Calculations on NbNi [Pm-3m] with r2SCAN yield an a-axis length of 3.061 Å, a ρ of 8.775 g/cm3 and an average distance from each atom to its closest neighbor of 2.651 Å.
Calculations on Sn3Pd2Ni6Sb [Pmm2] (-0.5% uniaxial strain parallel to [001]) with r2SCAN yield a largest Sb–ligand distance in the first coordination shell of 2.920 Å and an average transverse strain of 0.174 %.
Calculations on Fe2ScBa3O9 [P-3m1] with r2SCAN yield an atomic volume of 12.7 Å³/atom.
Calculations on NaLiZnTe2 [P3m1] (-1.5% biaxial strain in the (0001) plane) with ωB97X yield a calculated lowest direct bandgap of 6.036 eV.
Calculations on CdZnK6H10 [I-42m] (-1% equibiaxial strain in (001)) with PET-OMat-S (machine-learned potential) yield an atomic volume of 18.4 Å³/atom.
Calculations on NiY2Ge3 [P6/mmm] (-1.5% equibiaxial strain in (11-20)) with r2SCAN yield an out-of-plane strain ε⊥ for the (11-20) orientation of 0.817 %.
Calculations on Al2Mg6Sr [P4/mmm] ((001) in-plane biaxial strain of +1.5%, no out-of-plane cell relaxation) with PBEsol (remark: doubtful) yield a DOS near EF (about ±0.2 eV) of 0.399 states/eV per atom.
With optB88-vdW, we obtain for Cd5TaSc4 [P4/mmm] a DOS near EF (about ±0.2 eV) of 1.001 states/eV per atom.
With LDA, we obtain for ZnIr3Mn2 [P4/mmm] (constrained to the W2Ir3Zn lattice) a net magnetic moment μ of 0.31 Bohr magnetons per atom.
Calculations on PtCu5TaTi [Pmm2] (-3.6% equibiaxial strain in (001)) with MS-PBEl yield a DOS near EF (about ±0.2 eV) of 0.640 states/eV per atom.
Calculations on BiCd2AcO6 [R3] (-1.2% equibiaxial strain in (0001)) with HSE06 yield an a-axis length of 5.766 Å, a lattice constant c of 15.72 Å, a ρ of 8.329 g/cm3, an average distance from each atom to its closest neighbor of 2.160 Å, a shortest center-to-vertex distance in the Ac coordination polyhedron of 2.405 Å and a largest Ac–ligand distance in the first coordination shell of 2.585 Å.
With r2SCAN, we obtain for Lu2IrCrO8 [Cmmm] a ΔHf of -2.28 eV/atom.